Crystal, Space group, System, Functional, Remark, Phonon frequency (below which 50% of the heat is carried) [THz], Phonon mean free path (below which 50% of the heat is carried) [nm]
β-Si3N4, P63/m, "interstitial Pt, neutral, 1e20 defects/cm³, 300 K, relaxation-time approximation", PBEsol (partly with r²SCAN force constants) + T-matrix and Boltzmann transport, the same calculation in r2SCAN missed its lab check; may not be converged in the phonon mesh; the change in the bonds probably reaches beyond the atoms calculated; this method makes the pure crystal's conductivity far too high, 5.2, 110